Computed values

r²SCAN run on Gd25Rh53 (P-6m2) finished: bulk elastic modulus = 165 GPa
r²SCAN run on Ti3NbAl2 (P-3m1) finished: bulk elastic modulus = 130 GPa
r2SCAN+D4 run on HfTiTe (P4/nmm) finished: bulk elastic modulus = 48 GPa
r2SCAN+rVV10 run on MgNiP2S6 (P21) finished: bulk elastic modulus = 35 GPa
r²SCAN run on Sr2Ru2O7 (Fd-3m) finished: bulk elastic modulus = 162 GPa
r2SCAN+rVV10 run on In2S (R-3m) finished: bulk elastic modulus = 42 GPa
r2SCAN+rVV10 run on SrPd3O4 (Pm-3n) finished: bulk elastic modulus = 181 GPa
r2SCAN+U+rVV10 run on CsCu5O3 (P-3m1) finished: bulk elastic modulus = 52 GPa
r²SCAN run on delafossite AgRhO2 finished: bulk elastic modulus = 164 GPa
r2SCAN+rVV10 run on La4YON4 (Cm) finished: bulk elastic modulus = 137 GPa
r²SCAN run on K17Na12 (I-43m) finished: bulk elastic modulus = 5 GPa
r²SCAN run on MgAgAs-type LuPtSb finished: bulk elastic modulus = 115 GPa